Task: estimate the r2SCAN result for the Ru-C pair (Ru on Cu's site and interstitial C) in Cu (Fm-3m) (108-site supercell, 4.08 Å apart, sharing 1 host neighbour, C beside 6 Cu).
Answer: shortest C-Cu interatomic distance 1.89 angstrom